Simulation summary

[rev-vdW-DF2] an adlayer of cod on Ir(211), 1.82 nm² cell, cod: 1,5-cyclooctadiene (remark: a forced packing, past saturation): Φ(θ = 3.8 nm⁻²) = 4.06 eV, mean Bader charge per adsorbate at 3.8 per nm² = -0.16 e
[ωB97M-V/SMD//B3LYP-D4] Si–Si bond cleavage by aqueous OH⁻ at the (111)-like SiF-Si corner site of the H-terminated Si10 cage cluster, 3 extra explicit H2O, [etchant] = 1 M, associative pathway (remark: this method missed its lab check): gas-phase electronic term ΔE‡_gas of the Gibbs energy of activation at 25 °C = -64.8 kJ/mol, continuum solvation contribution to the Gibbs energy of activation at 25 °C = 50.2 kJ/mol, zero-point energy contribution to the Gibbs free energy of activation at 25 °C = 6.7 kJ/mol, thermal enthalpy contribution to the Gibbs free energy of activation at 25 °C = -1.2 kJ/mol, −TΔ‡S (25 °C) = 58.2 kJ/mol
[TASK on r2SCAN+rVV10 geometries] 2H-WSe2:As (P63/mmc, 6.25% Se-site substitution, [As] = 2.0×10²¹ cm⁻³), non-SOC calculation, bulk layered phase, ordered array of charge-neutral dopants, undoped lattice constants from r2SCAN+rVV10 (remark: not checked against measurements): number of free holes per dopant atom = 1
[HSE06-D3(BJ)//r2SCAN+rVV10] H-terminated Ge(001)-(2×1) except at the reaction site, reaction C2H2(g) → C2H2* (addition to dangling bonds; one C atom bonds to each site) at the two atoms of one dimer (bare Ge and bare Ge), surface supercell of 2.56 nm² (remark: not checked against measurements): reactant adsorption energy (negative if bound) = -0.53 eV, overall reaction energy, from the separated reactants to the product = -2.21 eV
[RPBE//rev-vdW-DF2] the reaction SiHCH3* → CH3* + SiH* on Si-terminated NbSi2(10-12): reaction barrier measured from the adsorbed reactant = 1.17 eV
[LAK with a full core hole on r2SCAN geometries] amorphous multicomponent oxide with In, Ga and Zn cations in a mole ratio of 5:1:6, O atom (neighbours Zn at 1.94 Å (which has 3 O), In at 2.09 Å (6 O), In at 2.16 Å (6 O); 3.1 Å from the defect) at an O vacancy (charge 0; the missing O was bonded to 1 In, 1 Ga and 1 Zn; nearest metals Zn at 1.5 Å, Ga at 1.7 Å, In at 2.7 Å, Zn at 3.2 Å and Zn at 3.4 Å), 1 eV line broadening, absolute energy scale set by the measured peak of ZnO (remark: such values missed their lab check; a learned potential made the glass; it may ionize in a larger cell): photon energy of the 5th of 5 absorption maxima at the oxygen K edge = 544.4 eV
[HSE06 on r2SCAN+rVV10 geometries] t-phase ZrO2 (P42/nmc) with 12.5% Y (cation-site basis) and 3.12% compensating O vacancies (O-site basis), εxx = εyy = +2% referred to the polar phase's (111) plane, this phase's own lowest-energy orientation, one SQS realization, Zr28Y4O62 (remark: not checked against measurements; the tetragonal cell is distorted, and is tetragonal only on average): theoretical VBM–CBM gap (counting any defect levels) = 5.47 eV
[PBEsol on HSE06 geometries] beta-Si3N4, H at an interstitial site complexed with a substitutional Ti impurity at the Si site, charge -2, spin 1/2, about Cs symmetry, nucleus: Si with 4 N at 1.63 to 1.76 Å, 3.02 Å from the atom with the most spin, mean of 2 alike (remark: the isotropic part lacks core polarization): isotropic ²⁹Si hyperfine parameter A_iso = -2.10 MHz, anisotropic ²⁹Si hyperfine constant b (A∥ = a + 2b) = 0.87 MHz
[HSE06 ΔSCF on r2SCAN+rVV10 geometries] amorphous Al2O3 bearing 7.2 OH groups per square nanometer, C atom (bonded to 3 H and Si; C-Si 1.85 Å) of intact adsorbed trimethyl(pyrrolidino)silane, surface coverage 0.90 nm⁻² (remark: its lab check passed, but had no case like this; one small patch, and a learned potential made the glass; the surface is metastable, as it has a lower form; a bond of the surface opens): carbon 1s ionisation energy referred to the adsorbate-free surface's vacuum level after calibration against a single measured line = 289.46 eV
[LAK on r2SCAN geometries] amorphous multicomponent oxide with In, Ga and Zn cations in a mole ratio of 3:1:1, O atom (bonded to 2 In and 1 Ga at 1.88 to 2.16 Å), quenched structure 4, no defects (remark: such values missed their lab check; a learned potential made the glass): C_Q(¹⁷O) = -3.61 MHz
[r2SCAN meta-GGA] N_O in a-InGaZnO4 (cooling rate 270 K/ps), charge -1, as a nitride ion, with N bonded to Ga at 1.82 Å, In at 2.06 Å, In at 2.11 Å (remark: a learned potential made the glass): highest harmonic wavenumber of the defect with the host atoms frozen = 797 cm-1, Bader effective charge of that N = -1.56 e
[r2SCAN+rVV10] wurtzite AlN with Zn on 8.33% of the cation sites and Si on 8.33% of the cation sites, stress-free, one quasi-random Al40Zn4Si4N48 cell, single domain: e33^clamped-ion = -0.48 C/m2, internal-strain contribution to the piezoelectric constant e33 = 1.88 C/m2, frozen-ion elastic constant C33 = 483 GPa
[ωB97M-V/C-PCM//B3LYP-D4] aqueous cleavage of the B-O bond of B(OH)2-OSi(OH)3 (a cluster model of borosilicate glass) by water (helped by acetic acid), 3 extra explicit H2O, [etchant] = 1 M, associative pathway (remark: this method missed its lab check; in ωB97M-V/SMD it lies below a neighboring minimum, so is no barrier from that side): free energy at 25 °C of the second activated complex (2 hydrogen transfers) relative to the sum of the individual reactant free energies = 43.2 kJ/mol
[ωB97M-V//PBE0-D3(BJ)] gas-phase reaction Sb(SiMe3)3 + NH3 → Sb(SiMe3)2(NH2) + SiHMe3 (remark: not checked against measurements): heat of reaction at 298 K (ΔH, negative if exothermic) = 80.3 kJ/mol, ΔG (298 K, 1 bar) = 67 kJ/mol, ΔG (500 K, 1 bar) = 57 kJ/mol, ΔG (700 K, 1 bar) = 46 kJ/mol
[binary-encounter-Bethe (BEB) theory on Hartree-Fock orbitals with an ωB97M-V threshold] gaseous SiH3(NiPr2), name: (diisopropylamino)silane (DIPAS) (remark: not checked against measurements): maximum total electron-impact ionization cross section = 21.9 Å², energy of the electron-impact ionisation cross-section maximum = 74 eV
[DFT-LDA] (Sr + Ta)-doped rutile TiO2 (8-f.u. cell, Ti sites substituted with 1 Sr and 2 Ta), energetically most favorable arrangement found, stress-free monoclinic cell (Cm), referred to ideal rutile axes with a ≤ b (remark: the same calculation in PBEsol on the r2SCAN+rVV10 structure missed its lab check): clamped-ion permittivity ε∞,a = 5.64, optical dielectric constant along the b axis = 5.64, optical permittivity ε∞ along c = 6.49